SmCu2Sn2 (P4/nmm): theory against experiment

Lattice constant a. Calculations give 4.428 Å with GGA-PBEsol. In the lab it is 4.401 Å (CaBe2Ge2 type).

Lattice constant c. Calculations give 10.49 Å with GGA-PBEsol. Experiment gives 10.095 Å (CaBe2Ge2 type).